Task: estimate the r²SCAN result for Ti3VC4 (Pm-3m, No. 221) (remark: doubtful).
Answer: mixing energy relative to TiC and VC in the Fm-3m structure 7.336 meV atom⁻¹